First-principles data

Calculations on Ga substituting for Cd (site 1 of 3) in Cd3HgSe4 (P3m1) (1 in 12) with PBE+D3 (remark: doubtful: it includes the strain energy of another functional's geometry) yield an energy of substitution of 0.5 eV. Calculations on the (0001) surface of trigonal TaNb2Ru9 (P-3m1, #164) (6.7 Å film) with SevenNet-0 (machine-learned potential) yield a surface formation energy of 2.2 J/m^2. With r²SCAN, we obtain for the Sb_Pb defect in trigonal PbSn2SSe2 (P3m1, #156) (1 in 4) an energy of substitution of 1.6 eV. With MS2, we obtain for tetragonal NbRu2Al (P4/mmm, #123) a DOS within ~0.2 eV of EF of 0.278 states/eV per atom and an average band velocity magnitude at EF of 4.768 10⁵ m/s. Calculations on the (100) surface of Ni2Cu3 (C2/m) (10.8 Å film) with PBEsol yield a surface formation energy of 2.4 J/m^2. With PBEsol, we obtain for Al (Fm-3m) a DOS within ~0.2 eV of EF of 0.391 states/eV per atom and an average band velocity magnitude at EF of 14.95 10⁵ m/s. Calculations on the In_Hf defect (site 1 of 2) in orthorhombic ordered Hf0.75Zr0.25O2 (Pmm2, #25) (1 in 6) with PBE yield a net magnetic moment of the simulation cell (spin only) of 0.933 Bohr magnetons and a largest local magnetic moment (spin contribution) of 0.116 Bohr magnetons. With PBEsol, we obtain for cubic Ru3Rh (Pm-3m, #221) an average volume per atom of 13 Å³ per atom. With PBE, we obtain for a neutral Ge-on-Pt antisite in half-Heusler TiPtGe (F-43m) (24-atom cell) (remark: doubtful) a net magnetic moment of the simulation cell (spin only) of 3.992 Bohr magnetons and a largest local magnetic moment (spin contribution) of 0.538 Bohr magnetons. With PBEsol, we obtain for Sc substituting for Y (18-fold site) in YNi4B (P6/mmm) (16.7% Sc) a DOS within ~0.4 eV of EF of 0.567 states/eV per atom. With PBE, we obtain for orthorhombic CoAl (cobalt aluminide) (Pmmn, #59) an average volume per atom of 12 Å³ per atom. Calculations on the Ga_Ge defect in orthorhombic ordered Sn0.5Ge0.25Si0.25O2 (Cmmm, #65) (1 in 4) with r²SCAN yield an energy of substitution of 1.0 eV.